| Formula | Space group | System | Functional | Remark | ²⁹Si isotropic hf coupling (Axx + Ayy + Azz)/3 [MHz] | ²⁹Si anisotropic HFCC A_aniso (A∥ = A_iso + 2A_aniso) [MHz] |
|---|---|---|---|---|---|---|
| diamond cubic Si | Fd-3m | In on Si's site, charge 0, spin 1/2, about Cs symmetry, nucleus: Si with 4 Si at 2.35 to 2.36 Å, 6.14 Å from the atom with the most spin, mean of 2 alike | DD-PBE0 on HSE06 geometries | the cell is far too small for this state; the isotropic part lacks core polarization | -1.59 | -3.00 |
| 4H-SiC | P63mc | iron-for-silicon substitution (Fe(Si)), 4H polytype, charge -2, spin 2, on the hexagonal site of Si, about Cs symmetry, nucleus: Si with 4 C at 1.82 to 1.91 Å, 3.07 Å from the atom with the most spin, mean of 2 alike, the higher in isotropic coupling's size of 2 such | DD-PBE0 on HSE06 geometries | sensitive to the k-mesh; the isotropic part lacks core polarization | -4.59 | -0.56 |
| β-Si3N4 | - | complex of a carbon-for-nitrogen substitution and a carbon-for-silicon substitution (C(N)–C(Si)), charge 0, spin 1/2, on the N site with 3 Si at a mean 1.73 Å, about Cs symmetry, nucleus: Si with 3 N at 1.73 to 1.75 Å and 1 C at 1.86 Å, 1.86 Å from the atom with the most spin | PBEsol on HSE06 geometries | the isotropic part lacks core polarization | 34.6 | -1.47 |
| alpha-quartz SiO2 | - | complex of a hydrogen interstitial and interstitial oxygen (H(i)–O(i)), charge 0, spin 1/2, about C1 symmetry, nucleus: Si with 4 O at 1.59 to 1.63 Å, 3.14 Å from the atom with the most spin | PBEsol on HSE06 geometries | the isotropic part lacks core polarization | 2.23 | 0.42 |
| Si2N2O | Cmc21 | C on N's site next to a vacancy of O, charge 0, spin 1/2, about C1 symmetry, nucleus: Si with 1 O at 1.63 Å, 2 N at 1.72 Å and 1 C at 1.82 Å, 1.82 Å from the atom with the most spin | r2SCAN on HSE06 geometries | the isotropic part lacks core polarization | 37.0 | 0.93 |